| Crystal | Symmetry | Case | Theory | Remark | Result |
|---|---|---|---|---|---|
| InCuNi₄ | F4̄3m | - | PBEsol+DMFT | not the ground state | largest lasting moment of a d shell in the paramagnet 0.150 μB; largest instantaneous moment of a d shell 1.001 μB |
| Ag9In4 | P-43m | neutral Ag vacancy (site 5 of 6), 52-atom cell | SOGGA | - | density of states within about 0.4 eV of the Fermi level 0.219 states/eV per atom |
| Nb₃AsP₂(010) surface | Fdd2 | film 14.3 angstroms in thickness | DFT (r2SCAN) | - | surface energy 2.0 J/m2 |
| post-perovskite MgGeO₃ | - | C-on-O substitution (C_O) (4-fold site), 1/30 substitution | DFT (r2SCAN) | - | substitution energy 8.4 eV |
| Pd₂La₂Ge | P4/mbm | - | MACE-MPA-0 (machine-learned potential) | - | lowest optical phonon at the zone centre (negative if imaginary) 35.60 cm⁻¹ |
| Zn₁₃Au₃ | Amm2 | neutral Au antisite on the Zn site (Au_Zn) (site 4 of 7), 32-atom supercell | DFT-PBEsol | doubtful | density of states within about 0.4 eV of the Fermi level 0.261 states/eV per atom |
| Nb₄Ta₄CN₃ | P3m1 | neutral O in an interstitial position (Oᵢ), 48-atom supercell | hybrid DFT (HSE06) | - | density of states within about 0.4 eV of the Fermi level 0.335 states/eV per atom |
| CdFrP(100) surface | P4/nmm | film 11.2 angstroms in thickness | hybrid DFT (HSE06) | - | calculated band gap 0.7 eV |
| NbTa₂O₆(001) surface | P4₂/mnm | film 13.0 angstroms in thickness | DFT-PBEsol | - | work function 3.5 eV |
| Ga₅AgMg₄(110) surface | P4/mmm | film 8.4 angstroms in thickness | DFT (r2SCAN) | - | density of states within about 0.2 eV of the Fermi level 0.367 states/eV per atom |
| MnTi₂Ba₃O₉ | P3̄m1 | - | r²SCANh | - | calculated widest gap near the Fermi level 2.479 eV; calculated gap between filled and empty levels 2.479 eV; largest spin moment on one atom 2.891 μB |
| BaAgBiS3 | P21/m | (001) surface, 8.8 Å film | optB88-vdW | - | electron affinity 3.8 eV |